crystal	symmetry	theory	result
hexagonal TbCuSi	P63/mmc, #194	r²SCAN	ε2 at 0.5 eV excluding the intraband (Drude) term 7.2; ε2 at 0.75 eV excluding the intraband (Drude) term 9.9; ε2 at 1 eV excluding the intraband (Drude) term 68; ε2 at 1.25 eV excluding the intraband (Drude) term 36; ε2 at 1.5 eV excluding the intraband (Drude) term 25; ε2 at 2 eV excluding the intraband (Drude) term 12
CuInBr4	P-42c	r²SCAN+rVV10	Cu 3d orbital occupancy per atom 9.9; copper 3d band centre (filled states only, valence band top at zero) -0.56 eV; In 5s orbital occupancy per atom 0.9; indium 5s band centre (filled states only, valence band top at zero) -7.21 eV; In 5p orbital occupancy per atom 1.4; Br 4p orbital occupancy per atom 5.4
Y3AgSiSe7	P63	r²SCAN	Ag 4d orbital occupancy per atom 9.7; silver 4d band centre (filled states only, valence band top at zero) -3.99 eV; Y 4d orbital occupancy per atom 1.7; Si 3p orbital occupancy per atom 2.3; Se 4p orbital occupancy per atom 4.7; selenium 4p band centre (filled states only, valence band top at zero) -2.42 eV
monoclinic La4Mg5Co2	P2/m, #10	r²SCAN	elastic tensor component C44 14.9 GPa; elastic tensor component C55 8.8 GPa; elastic tensor component C66 8.8 GPa; elastic tensor component C15 3.3 GPa; elastic tensor component C25 0.9 GPa; elastic tensor component C35 1.0 GPa
LaTiO3	R-3c	r²SCAN+U	O 2p orbital occupancy per atom 4.9; oxygen 2p band centre (filled states only, valence band top at zero) -4.88 eV
cubic Cr3AlC	Pm-3m, #221	r²SCAN	density of states at the Fermi level 0.39 per eV per atom
monoclinic Hf2IrZn	P21/m, #11	r²SCAN	absorption cross section per unit volume of a small sphere in water from 400 to 700 nm 15 μm²/μm³; absorption cross section per unit volume of a small sphere in water from 700 to 1350 nm 4.9 μm²/μm³
monoclinic Y2Zr3Rh4	P21/c, #14	r²SCAN	⟨V_Bader⟩(Y) 15.9 Å³; ⟨V_Bader⟩(Zr) 14.9 Å³; ⟨V_Bader⟩(Rh) 26.5 Å³
rhombohedral PaHICl	R3m, #160	r²SCAN+rVV10	calculated band gap of the insulating spin channel 3.63 eV
Sc6SbS5	C2/m	r²SCAN	R(450 nm) 27 %; R(550 nm) 20 %; R(633 nm) 37 %; R(650 nm) 41 %
BaAgCoF6	P1	r²SCAN+U	E(VB) − E(VB−1) in the spin channel of the valence-band maximum 0.00 eV
monoclinic Bi2CuNbO6	P21/c, #14	r²SCAN shifted to the HSE06 gap	calculated onset energy in excess of the band gap Eg 0.29 eV; direct absorption onset at α = 10 μm⁻¹ 3.05 eV; coefficient of direct absorption for 589 nm light 0.00 per μm; ideal solar cell efficiency for a 0.5 μm thick absorber with direct absorption only 6.5 %